| Formula | Symmetry | System | Functional | Remark | Result |
|---|---|---|---|---|---|
| the gas-phase dissociative ionization e⁻ + ZnCl(OPh) → Zn(OPh) + Cl⁺ + 2 e⁻ | - | - | r²SCAN-D4//ωB97X-D3(BJ) | not checked against measurements | thermodynamic threshold energy at 0 K 17.42 eV |
| gas-phase oxygen atom transfer (OAT) reaction of MoOCl3 with CO forming MoCl3 and CO2 | - | - | ωB97M-V//ωB97X-D3(BJ) | this method missed its lab check on activation energies | Δ‡H at 298 K (quartet path, vs. separated reactants) 246.8 kJ mol⁻¹ |
| In-Ga-Zn oxide (amorphous, 4:2:3 metal atomic ratio) | - | Zn atom (bonded to 4 O; 3.34 Å from the defect) at interstitial H (charge -1; as H on metal; nearest metals In at 1.9 Å, In at 2.1 Å, In at 3.0 Å, Zn at 3.3 Å and Ga at 3.6 Å) | DFT-r2SCAN | not checked against measurements; a learned potential made the glass; usually not the lowest form at this charge; without the cell's charged background, about 0.2 eV higher per unit of positive charge; with the core hole its sign may differ | Zn 1s binding energy shift in the initial-state approximation, relative to the Zn mean in the pristine film 0.18 eV; ΔEB(Zn 1s, initial state) with respect to the same site in the defect-free cell -0.07 eV |
| surface decomposition of SiH3Cl* to SiH3* + Cl* on the Si termination of CoSi2(111) | - | - | RPBE//rev-vdW-DF2 | not checked against measurements | ΔrE for separately adsorbed species -0.46 eV |
| H loss from Ta(NH3)F2* to give Ta(NH2)F2* and H* on the N-terminated (10-11) facet of epsilon-TaN | - | - | harmonic transition-state theory on optB88-vdW//rev-vdW-DF2 | the same calculation in rev-vdW-DF2 missed its lab check on barriers | log₁₀ of the forward rate constant kf (s⁻¹) at 200 °C 6.2; log₁₀ of the forward rate constant kf (s⁻¹) at 300 °C 7.3; log₁₀ of the forward rate constant kf (s⁻¹) at 400 °C 8.1; log10 kb (s⁻¹ per site, unit coverages) at 300 °C -5.6 |
| aluminum arsenide | F-43m, No. 216 | shear plane (111), shear direction [11-2], remaining stresses zero | DFT-r2SCAN | - | initial shear modulus 36 GPa |
| Mo(110)-(2×1)-O (θ = 1/2, 3-fold hollow sites) | - | C atom (in C8H10O2Ru; bonded to 2 H, C and Ru; one of 2 alike) of reacted tricarbonyl(2,3-dimethylbutadiene)ruthenium (split into C8H10O2Ru (on Mo and O) and CO (on Mo)), surface coverage 0.89 nm⁻² | PBEsol ΔSCF on r²SCAN+rVV10 geometries | its lab check passed, but had no case like this; other products may be lower | binding energy Eb of the carbon 1s level with respect to the Fermi energy after calibration to one experimental line 283.97 eV |
| gaseous GeH2FCl | - | name: chlorofluorogermane | PBE0-D3(BJ)//ωB97X-D3(BJ) | - | vertical IP 11.60 eV |
| gas-phase reaction Lu(NMe2)3 → Lu(NMe2)2 + NMe2 | - | - | a collision-limit estimate on ωB97M(2)//PBE0-D3(BJ) | not checked against measurements | log₁₀ of the upper-bound high-pressure-limit rate coefficient in s⁻¹ at 200 °C -16.8; log₁₀ of the upper-bound high-pressure-limit rate coefficient in s⁻¹ at 300 °C -10.5; log₁₀ of the upper-bound high-pressure-limit rate coefficient in s⁻¹ at 400 °C -6.0 |
| transition state of the gas-phase reaction HfCp2Cl2 + SiH(NH2)3 → HfHCpCl2 + Si(NH2)3(cyclo[CHCHCHCHCH]) | - | singlet path; second reactant: a molecular model of a hydride on nitride; surface modeled: silicon nitride | ωB97X-D3(BJ) | - | imag. freq. (abs. value) 157 cm-1; d(Hf–Si) of the additional bond between the reactants 3.61 Å; Hf-Si MBO (additional reactant–reactant bond) 0.15; Hirshfeld partial charge summed over the first reactant's atoms 0.09 e |
| Si(111) with one Cl bonded to every outermost Si atom | - | etch step (*Si)SiCl3 + HCl(g) → *SiH + SiCl4(g) (HCl breaking the last Si-Si back bond; once the site has reacted with 2 HCl), lateral cell area of 1.15 nm² | RPBE//r²SCAN+rVV10 | not checked against measurements; includes the strain of a crowded layer | energy of adsorption before the reaction step (negative if bound) 0.06 eV; energy change of reaction, separated reactants to products after desorption -4.22 eV |
| SiO2/Si0.75Ge0.25(001) strained to Si | - | O atom (bonded to 2 Si at 1.65 Å with an angle of 150°; 3.8 Å from the defect's centre; 0.2 Å into the Si0.75Ge0.25 from the interface) at interstitial H (charge +1; 3.8 Å into the Si0.75Ge0.25 from the interface) in a stack | PBEsol ΔSCF on HSE06 geometries | atoms' shifts narrowly missed their lab check; one small model of the interface; the alloy is an ordered stand-in; includes this model's interface dipole | O 1s core-level shift with respect to the mean binding energy in the interior of a-SiO2 without the defect -0.85 eV; O 1s initial-state shift with respect to the average binding energy in the interior of the amorphous SiO2 without the defect 0.60 eV; final-state shift ΔEFS(O 1s) vs. the mean line inside a-SiO2 without the defect -1.45 eV |
| amorphous Si3N4 surface with 4.3 NH2 nm⁻² and 4.3 NH nm⁻² | - | MoCl5 adsorbed on a full inhibitor layer of dichlorodimethylsilane (bound by SiMe2Cl2 + H* → SiC2H6Cl* + HCl; 2.6 per nm²), lateral cell area 1.16 nm², under 10 Pa of gas | transition-state theory on rev-vdW-DF2//r²SCAN+rVV10 | not checked against measurements; its electronic state is in doubt; one patch of a glass that a learned potential made; the slab has a lower form; with estimated vibrations | lg θeq for molecular adsorption at 400 °C, with no reactions considered -9.3 |
| gas-phase ion-pair dissociation e⁻ + CoH(CO) → Co(CO)⁺ + H⁻ + e⁻ | - | - | r²SCAN-D4//ωB97X-D3(BJ) | not checked against measurements | thermodynamic threshold energy at 0 K 9.57 eV |
| aqueous cleavage of the Si-H bond of SiH(SiH3)2-H (a cluster model of silicon) by two HF | - | 3 additional explicit water molecules, 1 M preassociated etchant, associative pathway | r²SCAN-D4/SMD//B3LYP-D4 | this method missed its lab check; in ωB97M-V/SMD it lies below a neighboring minimum, so is no barrier from that side | Gibbs free energy of TS2 (Si–H bond cleavage with H transfer) relative to the separated reactants at 25 °C 77.9 kJ mol⁻¹ |
| reaction TiH(N(CH3)2)2Cl* + H* → Ti(N(CH3)2)2Cl* + H2* on Al-terminated γ-TiAl(110) | - | - | rev-vdW-DF2 | this method missed its lab check; the saddle is only one stage's, and another may be higher; DFT didn't follow the whole path | Ea relative to separately adsorbed reactants 1.37 eV |
| C2H2 adsorbed on Si-terminated PtSi(011) (axes b < a < c) | - | - | optB88-vdW//rev-vdW-DF2 | the same calculation in rev-vdW-DF2 missed its lab check | adsorption energy, with more negative values meaning stronger binding -2.25 eV; ΔE_form (ref. CH4(g) and H2(g)) 2.18 eV |
| wurtzite aluminum nitride | P63mc, No. 186 | vacancy-assisted diffusion of substitutional tin on aluminum sites, path: the lowest for long-range travel within one plane, charge -2 | DFT-PBEsol | not checked against measurements | migration barrier 2.50 eV |
| amorphous Ga2O3 network | - | one H2 molecule, at one cell's limiting aperture, a ring window of 5 Ga and 5 O atoms, centered 1.68 Å from the closest atom of the undeformed glass, nearest contact H–O 1.93 Å | rev-vdW-DF2 on r²SCAN+rVV10 geometries | not checked against measurements; a learned potential made the glass; bonds of the glass change; for the intact gas, which may also react with the glass | bottleneck energy of the easiest permeation path through the glass, relative to the permeant in vacuum 2.22 eV; percolation barrier for diffusion through the glass, measured from the deepest site 2.07 eV |
| gas-phase reaction PCl3 + NH3 → PCl2(NH2) + HCl | - | - | transition-state theory on r²SCAN-D4//PBE0-D3(BJ) | not checked against measurements; the barrier from the reactants' complex may be much higher | log10 of the pseudo-first-order rate constant in s⁻¹ at 100 Pa of co-reactant and 200 °C -0.6; log10 of the pseudo-first-order rate constant in s⁻¹ at 100 Pa of co-reactant and 300 °C -0.1; log10 of the pseudo-first-order rate constant in s⁻¹ at 100 Pa of co-reactant and 400 °C 0.3 |
| the aqueous cleavage of the Si-O bond of Si(OH)3-OSi(OH)3 (a cluster model of SiO2) by water (helped by H3PO4) | - | 3 further explicit waters, etchant at 1 mol/L, associative path | ωB97M-V/SMD//B3LYP-D4 | this method missed its lab check; a lower path may exist | overall free-energy barrier ΔG‡ (25 °C, largest climb from the reactants or any earlier minimum) 90.8 kJ mol⁻¹; log10(k_Eyring/s⁻¹) per bond at 25 °C with 1 mol/L etchant -3.1; log_10 of the second-order transition-state theory rate constant per bond in M⁻¹ s⁻¹ (25 °C, dilute limit) -3.1 |
| free-standing (011) slab of monoclinic (P21/c) Hf0.5Zr0.5O2 with 8 cation layers | - | Hf/Zr alternating plane by plane, after adsorption of 3 H2O per side per 38 Å² cell | r²SCAN+rVV10 | not checked against measurements; sensitive to the arrangement of H | magnitude of the vacuum potential step across the slab 0.05 eV; shift in bulk-based ionization potential from the bare-slab value (averaged over both surfaces) -0.37 eV |
| H2* dissociation to 2 H* on Si-terminated tetragonal MoSi2(112) in the presence of preadsorbed hydrogen (9.7 atoms/nm²) | - | simulation cell of 1.24 nm² in the surface plane | harmonic transition-state theory on optB88-vdW//rev-vdW-DF2 | the same calculation in rev-vdW-DF2 missed its lab check on clean surfaces' barriers; the surface itself rearranges; the barrier may be too high, as the path starts above the reactants' lowest state; the layer rearranges into a higher form than its reference, and a lower one may exist; DFT didn't follow the whole path | log10 kb (s⁻¹ per site, unit coverages) at 300 °C 2.6 |
| the aqueous cleavage of the Si-Si bond of Si(OSiH3)2(SiH3)-SiH3 (a cluster model of silicon under its native oxide) by OH⁻ | - | 3 further explicit waters, etchant at 1 mol/L, associative path | ωB97M-V/SMD//B3LYP-D4 | this method missed its lab check; in ωB97M-V/SMD it lies below a neighboring minimum, so is no barrier from that side | ΔG‡(TS1) vs. separated reactants (Si–O formation + H transfer, 25 °C) 34.5 kJ mol⁻¹ |